Computed values

[r2SCAN meta-GGA] BaCu2O4 [I41/a]: specific heat capacity at constant volume cV (T = 298 K) = 0.414 J/(g K)
[r2SCAN meta-GGA] K2O8PdS2 [P-1]: specific heat capacity at constant volume cV (T = 298 K) = 0.590 J/(g K)
[r2SCAN+rVV10] CdTe (cadmium(II) telluride) [P6422]: specific heat capacity at constant volume cV (T = 298 K) = 0.203 J/(g K)
[r2SCAN meta-GGA] orthorhombic aluminium molybdate: specific heat capacity at constant volume cV (T = 298 K) = 0.559 J/(g K)